Computed values

Formula & Case & Method & Remark & Result \\
\hline
free-standing (101) slab of tetragonal (P42/nmc) Hf0.5Zr0.5O2 with 10 cation layers & indexed with a = 3.6 Å, b = 3.6 Å, c = 5.2 Å, alternating Hf/Zr layers, no adsorbates & one-shot HSE06 on r2SCAN+rVV10 orbitals and geometries & not checked against measurements & E_surf (mean of both faces) 1.17 J m⁻²; ΔE_tot w.r.t. the bulk P21/c phase 291.0 meV per cation; total energy of the corresponding bulk phase relative to the bulk m-phase (P21/c) 125.9 meV per cation \\
free-standing (112) slab of tetragonal (P42/nmc) ZrO2 with 7 cation layers & 3.6 x 3.6 x 5.2 Å reference cell for hkl, uncovered surfaces & PBEsol on r2SCAN+rVV10 geometries & not checked against measurements & E_surf (mean of both faces) 1.55 J m⁻²; ΔE_tot w.r.t. the bulk P21/c phase 591.1 meV per cation; total energy of the corresponding bulk phase relative to the bulk m-phase (P21/c) 78.7 meV per cation; absolute vacuum-level difference between the two surfaces 0.00 eV \\
free-standing (110) slab of tetragonal (P42/nmc) HfO2 with 6 cation layers & indexed in a 3.6 × 3.6 × 5.2 Å basis, double-sided H2O adsorption, 3 per side per 26 Å² cell & PBEsol on r2SCAN+rVV10 geometries & the same calculation in r2SCAN+rVV10 missed its lab check & E_surf (mean of both faces, relative to the crystal and free H2O at 0 K) -0.69 J m⁻² \\
3-cation-layer unsupported (101) slab of anatase TiO2 (space group I41/amd) & bare surfaces & PBEsol in Quantum ESPRESSO on r2SCAN+rVV10 geometries & not checked against measurements & E_surf (mean of both faces) 0.59 J m⁻² \\